Simulation summary

formula & space group & case & method & remark & result \\
\hline
CsCl-type CoAl(110) & - & - & RPBE & - & RPBE adsorption energy of O -0.39 eV; RPBE adsorption energy of N 0.05 eV; RPBE adsorption energy difference E_ads(N) − E_ads(O) 0.445 eV \\
Ti2TaMo2 & I4/mmm & (001) surface, slab: large & RPBE & - & RPBE adsorption energy of O -2.291 eV \\
Ti2NbSi & Cmcm, No. 63 & - & RPBE & −3.21 eV on another face & RPBE adsorption energy of O -2.771 eV \\
B2 FeCo(110) & - & - & RPBE & - & RPBE adsorption energy of O -0.43 eV; RPBE adsorption energy of C 1.70 eV; RPBE adsorption energy difference E_ads(C) − E_ads(O) 2.13 eV \\
MgPt5As(001) & P4/mmm, No. 123 & - & RPBE & - & RPBE adsorption energy of O 1.661 eV; RPBE-calculated adsorption energy E_ads for OOH 3.98 eV; DFT-RPBE adsorption energy of atomic oxygen minus that of OOH -2.32 eV \\
Zr2Fe3Ir(10-10) & P6_3/mmc, No. 194 & slab: large & RPBE & - & RPBE adsorption energy of O -2.499 eV \\
Ta4CoC2(0001) & P-3m1, No. 164 & slab: large & RPBE & - & RPBE adsorption energy of O -2.267 eV \\
ZrAuZn4(0001) & P6/mmm, No. 191 & - & RPBE & - & RPBE adsorption energy of O 0.39 eV; RPBE-calculated adsorption energy E_ads for CO -0.76 eV; DFT-RPBE adsorption energy of atomic oxygen minus that of CO 1.15 eV \\
BaMnCuAs2(001) & I-4m2, No. 119 & - & RPBE & - & RPBE adsorption energy of O 0.171 eV; RPBE-calculated adsorption energy E_ads for OOH 2.45 eV; DFT-RPBE adsorption energy of atomic oxygen minus that of OOH -2.28 eV \\